Q: What does r²SCAN give for the (100) surface of Hf4CoBi2 [I4/mcm] (10.9 Å film)?
A: The workfunction is 4.3 eV.

Task: estimate the r²SCAN result for a (101) slab of CaAu4Ag2 [#139] (film 8.5 angstroms in thickness).
Answer: workfunction 4.6 eV

Task: estimate the r²SCAN+SOC result for a (100) slab of TaPd2Cu [#139] (film 7.7 angstroms in thickness).
Answer: workfunction 4.8 eV

Q: What does rev-vdW-DF2 give for a (101) slab of Pt3Ga [#140] (film 9.0 angstroms in thickness)?
A: The workfunction is 5.4 eV.

Task: estimate the HISS result for a (100) slab of ZrAu2Al2 [#129] (film 8.1 angstroms in thickness).
Answer: workfunction 4.6 eV

Task: estimate the HSE06 result for a (100) slab of SrRuSi2 [#11] (film 9.0 angstroms in thickness) (remark: doubtful).
Answer: workfunction 2.4 eV

Q: What does HSE06+D3(BJ) give for a two-dimensional crystal of NbW3S8 [#6] (2L)?
A: The workfunction is 6.0 eV.

Q: What does r²SCAN+SOC give for the (10-10) surface of WTiC2 [P31m] (14.8 Å film)?
A: The workfunction is 5.0 eV.

Q: What does PBEsol give for the (11-20) surface of PtCoGe [P3m1] (8.1 Å film)?
A: The workfunction is 5.0 eV.

Task: estimate the HSE06 result for a (100) slab of SrCa2Zn2 (ca. 9 Å thick, in the ordered crystal's own setting, outermost Ca sites occupied by Li).
Answer: workfunction 2.7 eV

Task: estimate the SOGGA result for a (10-10) slab of SrPtAl2 [#166] (film 9.9 angstroms in thickness).
Answer: workfunction 3.1 eV

Task: estimate the PBEsol result for a (010) slab of Ir5RhAl6 [#65] (film 12.7 angstroms in thickness).
Answer: workfunction 5.1 eV

Task: estimate the OFR2 result for a (100) slab of TaV5C4 [#12] (film 18.4 angstroms in thickness).
Answer: workfunction 4.3 eV

Q: What does WC give for a (100) slab of La3Cu [#62] (film 7.0 angstroms in thickness)?
A: The workfunction is 2.1 eV.

Q: What does LDA give for a (001) slab of Ag4Cu [#15] (film 9.2 angstroms in thickness)?
A: The workfunction is 4.8 eV.

Task: estimate the LDA result for a (010) slab of osmium ditelluride [#58] (film 16.0 angstroms in thickness).
Answer: workfunction 5.0 eV

Q: What does GAM give for the (110) surface of FeCo2Al3 [P4/mmm] (8.0 Å film) (remark: doubtful)?
A: The workfunction is 4.6 eV.

Task: estimate the HSE06 result for a (0001) slab of Fe6Co [#166] (film 5.7 angstroms in thickness) (remark: doubtful).
Answer: workfunction 3.5 eV

Task: estimate the PBEsol result for a (110) slab of Pt2ZnSi2 [#12] (film 16.5 angstroms in thickness).
Answer: workfunction 4.9 eV

Q: What does BEEF-vdW give for the (110) surface of Y2IrIn [P4/mmm] (7.3 Å film)?
A: The workfunction is 3.7 eV.

Task: estimate the r²SCAN result for the (100) surface of MoNi4 [I4/m] (11.3 Å film).
Answer: workfunction 4.8 eV

Task: estimate the HSE06 result for a (100) film of AuIn8Bi2 (about 8 Å thick (on the ordered crystal's own axes), with Sn for the outermost In).
Answer: workfunction 4.1 eV

Task: estimate the r²SCAN result for the (001) surface of Sc3Au2Ga4 [C2/m] (21.9 Å film).
Answer: workfunction 4.1 eV

Task: estimate the LDA result for a (10-10) slab of Ca3ZnAl3Sn2 [#189] (film 18.8 angstroms in thickness).
Answer: workfunction 3.3 eV

Task: estimate the PBEsol result for a (10-10) slab of GdCuCd [#189] (film 12.8 angstroms in thickness).
Answer: workfunction 3.2 eV

Task: estimate the HSE06 result for the (11-20) surface of NaZrS2 [R-3m] (5.4 Å film) (remark: doubtful).
Answer: workfunction 3.5 eV

Task: estimate the HSEsol result for a (10-11) slab of Co2Cu2Al [#166] (film 8.8 angstroms in thickness) (remark: doubtful).
Answer: workfunction 4.2 eV

Task: estimate the r²SCAN result for the (100) surface of Mn2Hg5 [P4/mbm] (14.6 Å film).
Answer: workfunction 4.1 eV

Task: estimate the HSE06 result for a (110) slab of LaAu2 [#74] (film 9.8 angstroms in thickness).
Answer: workfunction 3.3 eV

Task: estimate the r²SCAN+SOC result for a (11-20) slab of TaVMoC2 [#160] (film 4.5 angstroms in thickness).
Answer: workfunction 3.8 eV

Q: What does r²SCAN give for a (110) slab of CoNiZnGe [#216] (film 6.0 angstroms in thickness)?
A: The workfunction is 4.8 eV.

Q: What does PBEsol give for the (100) surface of Ta2Al3 [Fdd2] (4.6 Å film)?
A: The workfunction is 4.6 eV.